Calculated properties

Calculations on the reaction Ti(CH3CH(CH3)O)* + H* → Ti* + CH3CH(CH3)OH* on Si-terminated C54-TiSi2(111) with harmonic transition-state theory on optB88-vdW//rev-vdW-DF2 (remark: the same calculation in rev-vdW-DF2 missed its lab check on barriers; the saddle is only one stage's, and another may be higher; DFT didn't follow the whole path) yield a log10 of the forward reaction rate per site in s⁻¹ at unit coverages and 200 °C of -8.7, a log10 of the forward reaction rate per site in s⁻¹ at unit coverages and 300 °C of -4.9, a log10 of the forward reaction rate per site in s⁻¹ at unit coverages and 400 °C of -2.2 and a log10 of the reverse rate constant in s⁻¹ at 300 °C, per site at unit coverages of 11.7.

With harmonic transition-state theory on RPBE//rev-vdW-DF2, we obtain for the elementary step CCCC* → 2C2* on IrAl(110) (Al/Ir-terminated) a log10 of the forward rate coefficient in s⁻¹ at 200 °C of -1.9, a log10 of the forward rate coefficient in s⁻¹ at 300 °C of 0.7, a log10 of the forward rate coefficient in s⁻¹ at 400 °C of 2.5 and a log10 of the reverse rate constant in s⁻¹ at 300 °C, per site at unit coverages of -4.1.